Simulation summary

With r2SCAN+rVV10, we obtain for orthorhombic K2MgSe2 (Ibam) a net magnetization of 0.00 μ_B/atom.